| crystal | space group | method | result |
|---|---|---|---|
| Al2AgZr2 | P4/mbm, No. 127 | r²SCAN | unscreened plasma energy of free electrons 2.61 eV; least unscreened plasma energy over polarisations 2.16 eV; lowest plasmon 14.46 eV; sunlight absorbed by an opaque piece 46 %; daylight through a 10 nm film 21 %; width of hyperbolic range 0.00 eV |
| IrLaBa | R-3m, No. 166 | r2SCAN+rVV10 | unscreened plasma energy of free electrons 2.63 eV; least unscreened plasma energy over polarisations 2.33 eV; lowest plasmon 10.55 eV; sunlight absorbed by an opaque piece 54 %; daylight through a 10 nm film 43 %; width of hyperbolic range 0.00 eV |
| La4SrAs5 | Immm, No. 71 | r2SCAN+rVV10 | unscreened plasma energy of free electrons 2.26 eV; least unscreened plasma energy over polarisations 1.82 eV; lowest plasmon 10.42 eV; sunlight absorbed by an opaque piece 68 %; daylight through a 10 nm film 54 %; width of hyperbolic range 0.00 eV |
| BiIn2Au2 | Cmc2_1, No. 36 | r²SCAN | unscreened plasma energy of free electrons 4.94 eV; least unscreened plasma energy over polarisations 4.28 eV; lowest plasmon 11.02 eV; plasmonic quality −ε1/ε2 at 633 nm 0.93; sunlight absorbed by an opaque piece 22 %; daylight through a 10 nm film 15 % |